With PBEsol ΔSCF on r2SCAN+rVV10 geometries, we obtain for a surface Pt atom (bonded to 9 Pt, and to Mo of the adsorbate; level with the adsorbate-free surface's top heavy atom; one of 2 alike) beside the adsorbed product of the step MoO2Cl* → MoO2* + Cl* (earlier: MoO2Cl2 dissociates at its bond to Cl) on pristine platinum (111) substrate (coverage 0.94 per nm²) (remark: its lab check passed, but had no case like this; the program warned about the relaxation's electronic state; the product may have lower forms) a core-level Pt 4f7/2 binding energy (from the Fermi level, calibrated to one measured line) of 70.67 eV and a core-level Pt 4f7/2 binding-energy shift (relative to the substrate's own line) of -0.39 eV.